Simulation summary

Compound	Symmetry	System	Method	Remark	Result
the reaction CHCHO* → C2H2* + O* on Ir(211)	-	-	rev-vdW-DF2	this method missed its lab check	activation barrier from the adsorbed reactant 0.95 eV
amorphous SiOCN network in which 11% of the atoms are hydrogen (simulation cell Si₄₀O₄₀N₁₈C₁₀H₁₄)	-	one Ar atom	transition-state theory on rev-vdW-DF2 on r2SCAN+rVV10 geometries	not checked against measurements; the glass is a bond-switching model; may hold only below about 10^5 Pa; uncertain by an order of magnitude or more; a real film may be far more permeable	log10 of the permeability in mol/(m s Pa) (dilute gas, 25 °C, median over 5 cells) -34.4
perovskite SrTiO3 with 1 La for Sr and 1 N for O in 4 formula units	-	lowest arrangement found, stress-free, space group P1, pseudocubic axes a ≤ b ≤ c	PBEsol on r2SCAN+rVV10 geometries	this method missed its lab check	optical permittivity along a 6.52; optical permittivity along b 6.50; optical permittivity along c 7.44
W(110) with 3.5 Cl/nm² on the terrace	-	etch step *WOCl3 + *Cl → WOCl4(g) (the W is an adatom, and takes Cl from the terrace), 1.13 nm² surface cell	RPBE//r2SCAN+rVV10	not checked against measurements; the initial surface has a lower form	reaction energy (to the separated products) 2.98 eV
added oxygen atom in amorphous WSi₂	-	mean over cells, most stable site half filled in equilibrium with ideal triplet O2 gas	DFT (r2SCAN)	not checked against measurements; the glass itself settled at a site, which makes this unsure; a learned potential made the glass	log10 of the gas pressure in bar (25 °C) -93.2; log10 of the gas pressure in bar (100 °C) -72.5; log10 of the gas pressure in bar (400 °C) -36.0
polar o-HfO₂ with 6.25% of the cations replaced by Te	-	σ = 0, single SQS configuration, Hf₃₀Te₂O₆₄	hybrid DFT (HSE06)	not checked against measurements	Hill bulk modulus 208 GPa; Hill shear modulus 113 GPa
bond-breaking step that turns adsorbed SiH₃I into adsorbed SiH₃ plus iodine adatom on Co/Si-terminated CoSi(100)	-	-	rev-vdW-DF2	this method missed its lab check; it probably has a faster way to split	activation barrier from the adsorbed reactant 0.28 eV; energy of the transition state relative to the gas-phase reactant -1.76 eV
bixbyite In₂O₃	Ia-3	Fe_In, charge +2, spin 3/2, on the In site with 6 O at a mean 2.18 Å, about S6 symmetry, nucleus: O with 4 In at 2.11 to 2.25 Å, 4.02 Å from the atom with the most spin, mean of 6 alike	PBEsol on HSE06 geometries	-	isotropic ¹⁷O hyperfine coupling a -0.50 MHz; axial ¹⁷O hyperfine coupling b (A∥ = a + 2b) -0.55 MHz; quadrupole coupling eQVzz/h of ¹⁷O 1.67 MHz; net spin on the atom (in its Voronoi cell) 0.007 electrons
Mo(110) with one threefold-site O atom per two top-layer Mo atoms (2×1 periodicity)	-	Cl atom (bonded to Mo; Cl-Mo 2.26 Å) of intact adsorbed MoCl5, coverage = 0.89/nm2	PBEsol ΔSCF on r2SCAN+rVV10 geometries	not checked against measurements; partly dissociated, with a bond stretched by over 18%; at best metastable, as a reacted form is lower; a charge-transfer final state, so the main line may lie higher	core-level Cl 2p3/2 binding-energy shift (relative to Cl bonded to H in gaseous HCl, after adding the adsorbate-free surface's work function) -4.22 eV
planar-constrained hexagonal h-Al₀.₈₃Sc₀.₁₇N with 12.5% of the cations replaced by Gd	-	σ = 0, single SQS configuration, Al₃₄Sc₈Gd₆N₄₈	r2SCAN+rVV10	not checked against measurements	energy relative to the wurtzite phase 163.4 meV per formula unit
dissociative electron attachment to gas-phase GeH₂I₂ yielding GeH₂I⁻ + I	-	-	r2SCAN-D4//ωB97X-D3(BJ)	not checked against measurements	thermochemical threshold energy at 0 K 0.21 eV
amorphous GaZnO_x (Ga/Zn = 1/1)	-	O atom (neighbours Ga at 1.79 Å (which has 3 O), Zn at 1.94 Å (5 O), Zn at 1.97 Å (4 O); 2.89 Å from the defect) at an O vacancy (charge +1; the missing O was bonded to 3 Ga; nearest metals Ga at 1.6 Å, Ga at 1.9 Å, Ga at 2.7 Å, Zn at 3.2 Å and Zn at 3.2 Å)	HSE06 on r2SCAN geometries	not checked against measurements; a learned potential made the glass; this form is never the stable one in HSE06	isotropic ¹⁷O hyperfine coupling -18.1 MHz; principal ¹⁷O hyperfine value (smallest in size) -1.1 MHz; principal ¹⁷O hyperfine value (middle in size) -1.5 MHz; principal ¹⁷O hyperfine value (largest in size) -51.7 MHz